LDA predicts that ScTi15Ni8 (R-3m, No. 166) has an electronic density of states near the Fermi level (within about 0.4 eV) of 1.464 states/eV per atom. HSE06 gives the neutral point defect V_Sc in ordered ScGa2.5Al0.5 (Pbam, No. 55) (32-atom simulation cell) an electronic density of states near the Fermi level (within about 0.4 eV) of 0.303 states/eV per atom. r²SCAN+SOC gives the point defect Hg_In in SrScPt2In (I-4m2, No. 119) (1 of 5 replaced) an electronic density of states near the Fermi level (within about 0.4 eV) of 0.584 states/eV per atom. PBEsol gives Co3PtCu5 (Fmm2) an electronic density of states near the Fermi level (within about 0.4 eV) of 0.851 states/eV per atom, a spin polarization P close to the Fermi level of -61.83 %, a largest on-site spin moment of 1.648 μB and a ΔH_mix relative to Co4Cu5 (I4/mmm) and Pt4Cu5 (I4/mmm) of -17.50 meV per atom. LDA gives Ti3VMoC5 (Cm) an electronic density of states near the Fermi level (within about 0.4 eV) of 0.370 states/eV per atom. BEEF-vdW gives the point defect Zr_Y in Y2IrNi (Fm-3m, No. 225) (1 of 16 replaced) an electronic density of states near the Fermi level (within about 0.4 eV) of 0.575 states/eV per atom. r2SCAN gives Pd4Ni2Si7Ge (Cm) an electronic density of states near the Fermi level (within about 0.4 eV) of 0.304 states/eV per atom. AM05 predicts that the point defect Ni_Fe in iron monoboride (Cmcm, No. 63) (1 of 12 replaced) has an electronic density of states near the Fermi level (within about 0.4 eV) of 0.756 states/eV per atom and a spin polarization P close to the Fermi level of -45.66 %. PBEsol predicts that an isolated sheet of W2SnTe2S2Se2 has an electronic density of states near the Fermi level (within about 0.4 eV) of 0.331 states/eV per atom. r2SCAN predicts that IrNi2InB (P2/m, No. 10) has an electronic density of states near the Fermi level (within about 0.4 eV) of 0.445 states/eV per atom. HSE06 predicts that the point defect Bi_Sc in CrB-type scandium monosilicide (Cmcm, No. 63) (doped with 7.14% bismuth) has an electronic density of states near the Fermi level (within about 0.4 eV) of 0.384 states/eV per atom. SOGGA predicts that ordered Nb3Mo0.25W0.75 (I4/mmm, No. 139) has an electronic density of states near the Fermi level (within about 0.4 eV) of 1.073 states/eV per atom and a ΔH_mix relative to Nb3Mo (P4/mmm) and Nb3W (P4/mmm) of -0.276 meV per atom.